formula; space group; system; method; remark; result
h-boron nitride; -; antisite nitrogen on the boron sublattice, expt. lattice, Q = -1, spin state S = 1/2, point symmetry ≈ Cs; PBEsol on HSE06 geometries; a lower, rearranged state exists; "net spin on all the B atoms 0.20 electrons; net spin on all the N atoms 0.80 electrons"
wurtzite GaN; P63mc; B on Ga's site next to Mn on Ga's site, charge -1, spin 5/2, about C1 symmetry; PBEsol on HSE06 geometries; -; "net spin on all the B atoms 0.01 electrons; net spin on all the Ga atoms 0.16 electrons; net spin on all the Mn atoms 4.35 electrons; net spin on all the N atoms 0.47 electrons"
rock-salt magnesia; -; boron-lithium pair (B_Mg–Li_Mg), Q = +1, S = 1/2, point group ~Cs; PBEsol on HSE06 geometries; HSE06, which gave the structure, may spread the hole too far; "net spin on all the B atoms 0.00 electrons; net spin on all the Li atoms 0.00 electrons; net spin on all the Mg atoms -0.01 electrons; net spin on all the O atoms 1.01 electrons"
4H-SiC; P63mc; B on C's site next to Si on C's site, 4H polytype, charge 0, spin 1/2, on the quasi-cubic site of C and the quasi-cubic site of C, about C1 symmetry; DD-PBE0 on HSE06 geometries; -; "net spin on all the B atoms 0.22 electrons; net spin on all the C atoms 0.28 electrons; net spin on all the Si atoms 0.50 electrons"
sinoite (disilicon dinitride oxide); -; boron-boron pair (B_Si–B_Si), charge state -1, total spin 1/2, approximate point group C1; HSE06; -; "net spin on all the B atoms -0.02 electrons; net spin on all the N atoms 0.94 electrons; net spin on all the O atoms 0.07 electrons; net spin on all the Si atoms 0.01 electrons"
zircon-type hafnium orthosilicate; -; boron-fluorine pair (B_Si–F_O), Q = -1, S = 1/2, point group ~Cs; HSE06; this charge is never the stable one; "net spin on all the B atoms 0.41 electrons; net spin on all the F atoms 0.00 electrons; net spin on all the Hf atoms 0.10 electrons; net spin on all the O atoms 0.33 electrons; net spin on all the Si atoms 0.16 electrons"